NbVO5 (010) surface [Cm], 7.4 Å slab | PBEsol | mean nearest-neighbor separation: 1.725 Å | z_max − z_min of the slab's atomic positions: 6.314 Å | minimum atomic pair distance r_min: 1.600 Å